Calculated properties

At the DFT (PBE) level, a (221) slab of cubic CaIr [Pm-3m, no. 221] shows an E_surf of 0.32 J/m^2.
At the DFT (r2SCAN) level, cubic UNi5 [F-43m, no. 216] shows a largest site-resolved magnetic moment of 0.81 μB, a magnetization of 0.02 T, an abs(P(EF)) of 68 % and an E(lowest non-FM order) − E(FM) of 11 meV per magnetic atom.
At the the study of a defect (r2SCAN+rVV10, against HSE06's band edges) level, the point defect P_S in trigonal Li2MgS2 [P-3m1, no. 164] shows a formation energy of the defect with the Fermi level at mid-gap, under growth conditions that favour it of 0.76 eV.
According to r2SCAN+rVV10, orthorhombic Ba4Ge4H [Pmc21, no. 26] has a net spin moment of 0.00 μ_B/atom.
According to r2SCAN+rVV10, trigonal Na2TiCl6 [P-31m, no. 162] has a mean atomic volume of 23.3 Å³ per atom.
According to VASP (PBE), a charge-neutral VV centre with a single back-site tin in 3C-SiC under an applied strain of (−2, +1, −0.5)% has a D of 1572 MHz and an E of 29.9 MHz.
According to r2SCAN+rVV10, orthorhombic Th2SnSi3 [Imm2, no. 44] has a mean atomic volume of 22.9 Å³ per atom.
According to hybrid DFT (HSE06), orthorhombic Na4V2O7 [P212121, no. 19] has a calculated E_gap of 5.35 eV.
According to HSE (33% exact exchange) defect energies with PBEsol corrections in mass action, C-doped GaAs (10^15.5 cm⁻³) grown at 550 °C with an anion share of 0.42 (remark: an upper limit) has a common logarithm of the compensating charge per cubic centimetre of 12.
At the DFT (r2SCAN) level, orthorhombic CoNiSi [Pnma, no. 62] shows a mean atomic volume of 10.5 Å³ per atom.
At the DFT (PBE) level, B11 ZrAg [P4/nmm] shows a net spin moment of 0.00 μ_B/atom.
At the DFT (r2SCAN) level, hexagonal Ni4SnGe3 [P-6m2, no. 187] shows a mean atomic volume of 14.6 Å³ per atom.